First-principles data

tetragonal MgTlAlTe$_{4}$ (I$\bar{4}$), constrained to the MgInAlTe$_{4}$ lattice by HSE06 hybrid DFT -> computed smallest valence-to-conduction band gap at the same k-point 1.521 eV